First-principles data

[HSE06] baddeleyite (zirconia), P(O), Wyckoff position 4e, coordinated by 3 Zr and 1 O at an average distance of 2.21 Å: nearest-neighbor P-Zr distance (charge state -1) = 2.42 Å, P displacement from the ideal lattice site, charge state -1 = 0.94 Å